Simulation summary

Calculations on the (11-20) surface of AlBP2 (space group P3m1) (3.5 Å film) with DFT (PBEsol) yield an ionization energy of 5.58 eV. Calculations on the La2MgO6Ti (010) surface (space group #14) (11.1 Å thick film) with MACE-MPA-0 (machine-learned potential) yield a surface energy of 1.00 J/m². With BLYP, we obtain for the titanium monoaluminide (11-20) surface (space group #187) (10.1 Å thick film) (remark: doubtful: it includes the strain energy of another functional's geometry) a surface energy of 0.98 J/m². Calculations on a calcium substitutional on strontium (Ca_Sr) in strontium digallide (space group #191) (1 in every 8 substituted) with DFT (PBE) yield a density of states within about 0.4 eV of the Fermi level of 0.454 states/eV per atom. With MACE-MPA-0 (machine-learned potential), we obtain for the BeS3Zn2 (11-20) surface (space group #156) (3.7 Å thick film) a surface energy of 0.33 J/m². Calculations on the Al3InN6Sc2 (10-10) surface (space group #157) (9.8 Å thick film) with PET-OMat-S+D3(BJ) (machine-learned potential) yield a surface energy of 1.71 J/m². With DFT (PBEsol), we obtain for Cd substituting for Pd (site 1 of 3) in alpha-MgPd3 (space group I4/mmm) (8.33% Cd) (remark: doubtful) a density of states within about 0.4 eV of the Fermi level of 0.536 states/eV per atom. Calculations on the CuInSSe (11-20) surface (space group #156) (4.0 Å thick film) with DFT (PBE) yield an ionization energy of 5.05 eV. With HSE06@PBE, we obtain for the AlAs6Ga5 (010) surface (space group #8) (6.1 Å thick film) an ionization energy of 5.48 eV. With DFT (PBEsol), we obtain for the MoSi2Ti (100) surface (space group #31) (3.9 Å thick film) a mean distance to the nearest neighbour of 2.497 Å, a distance between the film's outermost nuclei of 2.292 Å and a shortest distance between two atoms of 2.488 Å. Calculations on Ge2N4Si (space group #11) with DFT (PBEsol) yield a lattice constant a of 7.913 Å, a lattice constant b of 3.035 Å, a lattice constant c of 7.944 Å, a density of 4.588 g/cm³, a mean distance to the nearest neighbour of 1.784 Å and a β of the conventional cell of 119.5 °. With BLYP, we obtain for IrCu (space group R-3m) a density of states within about 0.2 eV of the Fermi level of 1.168 states/eV per atom and a mean Fermi velocity of 3.760 10⁵ m/s.